B2GP-PLYP-D3(BJ)//ωB97X-D3(BJ) gives the reaction Mo(NH₃)(g) → Mo(g) + NH₃(g) (remark: not checked against measurements; a ground state's spin is unsure) a bond dissociation energy at 0 K of 0.26 eV.
transition-state theory on rev-vdW-DF2//r²SCAN+rVV10 predicts that the reaction H2O → OH* + H* (dissociative adsorption) on (0001)-oriented Ru surface carrying 25% of a monolayer of O in hcp hollows with 2×2 ordering (in-plane supercell area 1.01 nm²) (remark: r2SCAN+rVV10 missed its lab check on barriers) has a log10 of the rate constant of crossing the barrier in s⁻¹ (from the adsorbed state, 300 °C) of 7.3 and a log10 of the rate constant of crossing the barrier in s⁻¹ (from the adsorbed state, 400 °C) of 8.1.
PBE0-D3(BJ) on r²SCAN+rVV10 geometries gives the reaction Si-C + H2O → Si-OH + H-C of one molecule with one Si-C bond in amorphous SiC:H with a hydrogen content of 42 at.% (simulation cell Si₄₀C₄₄H₆₀) (at one 1.91 Å bond picked for a low product, with the attacked Si bonded to 1 H and 3 C, and the leaving C to 1 H and 3 Si at angles of 101°, 103° and 131° to the bond) (remark: barely checked against measurements; the glass is a bond-switching model; probably about 0.2 eV too low, to judge by coupled cluster on molecules) a transition-state energy (relative to the free gas and the empty glass) of 1.31 eV and an activation barrier (from the molecule's lowest state beside the bond) of 1.46 eV.
B2GP-PLYP-D3(BJ)//ωB97X-D3(BJ) predicts that electron-impact ion-pair formation from gas-phase GeHI₃ giving GeI₃⁺ and H⁻ (remark: not checked against measurements) has a thermochemical threshold energy at 0 K of 9.88 eV.
transition-state theory on r²SCAN+rVV10 gives Mo(C6H6)2 adsorbed on amorphous SiO₂ with 4.1×10¹⁴ OH/cm² (in-plane cell area 1.45 nm²) (remark: not checked against measurements; a structure isn't fully relaxed; one patch of a glass that a learned potential made; the slab has a lower form) a Arrhenius activation energy of molecular desorption (250 °C) of 0.93 eV, a log10 of the prefactor of molecular desorption in s⁻¹ (250 °C) of 16.7, a log10 of the rate constant of molecular desorption in s⁻¹ (150 °C) of 5.6, a log10 of the rate constant of molecular desorption in s⁻¹ (250 °C) of 7.7, a log10 of the rate constant of molecular desorption in s⁻¹ (350 °C) of 9.2 and a log10 of the rate constant of molecular desorption in s⁻¹ (450 °C) of 10.2.
HSE06 on r²SCAN geometries gives an In atom (bonded to 5 O; to 6 O without the defect; 2.37 Å from the defect) at an O vacancy holding one H (charge +1; as H on metal; the missing O was bonded to 2 In, 1 Ga and 1 Zn; nearest metals Ga at 2.0 Å, In at 2.3 Å, Zn at 2.3 Å, In at 2.4 Å and Zn at 3.3 Å) in amorphous InGaZnO4 (remark: such values missed their lab check, which had only other elements; a learned potential made the glass; the sign means little, as η is near 1) a quadrupole coupling C_Q of ¹¹⁵In of 221 MHz.
HSE06 (relaxed in HSE06) predicts that a-InGaZnO (In:Ga:Zn = 3:1:2) with one O atom replaced by N (at the oxygen site with four indium nearest neighbours at 2.10, 2.18, 2.21 and 2.27 Å prior to defect formation) (remark: a learned potential made the glass; not checked against measurements, and a related check on crystals missed; one site in one model; includes a lasting rearrangement of the glass) has an effective correlation energy U of -0.37 eV.
rev-vdW-DF2 gives a single Cu adatom on monolayer MoS2 under 1.5% of biaxial tension (remark: the same calculation in r2SCAN+rVV10 missed its lab check on barriers) a hopping diffusion barrier in the easiest direction of 0.237 eV.
B2GP-PLYP-D3(BJ)//ωB97X-D3(BJ) predicts that the gas-phase dissociative electron attachment e⁻ + cyclohexene → C6H9 (SMILES [CH]1C=CCCC1) + H⁻ (remark: not checked against measurements) has a thermochemical threshold energy at 0 K of 2.98 eV.
r²SCAN+rVV10 gives P21/c Hf₀.₅Zr₀.₅O₂ with 6.25% of the cations replaced by Ti (epitaxially strained to the (001) plane of the polar phase at -2% biaxial strain, in its own lowest-energy orientation, single Hf₁₅Zr₁₅Ti₂O₆₄ SQS) a mean Born effective charge of Ti of 5.18 e, a mean Born effective charge of Hf of 5.22 e, a mean Born effective charge of Zr of 5.29 e and a mean Born effective charge of O of -2.63 e.
RPBE//rev-vdW-DF2 gives BH(a) → B(a) + H(a) on the Ir(211) surface predosed with fluorine to a coverage of 14.6 atoms/nm² (slab cell with a surface area of 1.09 nm²) (remark: the layer rearranges into a higher form than its reference, and a lower one may exist; an adsorbed state may be short-lived; the layer has a lower arrangement that the search missed; the layer rearranges into a lower form than its reference; the products may have a lower form, or attract; the top lies below the separated reactants or products) a reverse activation barrier from the separately adsorbed products of -1.14 eV.
r²SCAN+rVV10 gives the reaction O-H* + HfCp(NMe2)3 → O-Hf(C5H5)(NMe2)2* + HNMe2 (HfCp(NMe2)3 = (cyclopentadienyl)tris(dimethylamido)hafnium) at a full inhibitor layer of trichloro(propyl)silane (bound by Si(nPr)Cl3 + H* → SiC3H7Cl2* + HCl; 2.5 per nm²) on amorphous HfO₂ with 6.7×10¹⁴ OH/cm² (in-plane cell area 1.19 nm²) (remark: not checked against measurements; a spectator ligand has slipped on or left its metal; one patch of a glass that a learned potential made) a reaction energy (from the separated reactants to the adsorbed products) of 1.26 eV.